HfZr₂Ir₆Pt₃ in C2/m, No. 12 was studied in r2SCAN, where its average distance between Zr and its 12 nearest neighbours equals 2.807 Å and its average distance between Hf and its 12 nearest neighbours equals 2.802 Å.